Simulation summary

HZO (Pc), Si_Hf–La_Hf pair, polar orthorhombic phase, alternating Hf/Zr (001) layers, charge state 0, S = 1/2, approximately C1 symmetry
functional: DD-PBE0 on HSE06 geometries
remark: a lower, rearranged state exists
net spin on all the Hf atoms: -0.01 electrons
net spin on all the La atoms: 0.01 electrons
net spin on all the O atoms: 1.01 electrons
net spin on all the Si atoms: 0.00 electrons
net spin on all the Zr atoms: -0.01 electrons

ferroelectric orthorhombic hafnia, Sc_Hf–N_O pair, defect charge +3, S = 1/2, O position (3 × Hf, d_avg = 2.10 Å), ~C1 point symmetry
functional: PBEsol on HSE06 geometries
remark: the electron may be partly the host's own
net spin on all the Hf atoms: 0.03 electrons
net spin on all the N atoms: 0.50 electrons
net spin on all the O atoms: 0.45 electrons
net spin on all the Sc atoms: 0.03 electrons